DFT results

With HSE06 ΔSCF on r²SCAN+rVV10 geometries, we obtain for a surface Hf atom (bonded to 4 O and 3 Cl, and to O of the adsorbate; 1.9 Å below the adsorbate-free surface's top heavy atom) beside intact adsorbed HCOOH on monoclinic HfO2(-111) chlorinated to 2.3 terminal and 6.9 bridging Cl per nm² (coverage 0.76 per nm²) (remark: its lab check passed, but had no case like this; less sure for a transition metal in a compound) a XPS chemical shift of Hf 4f7/2 from the substrate component of 0.42 eV.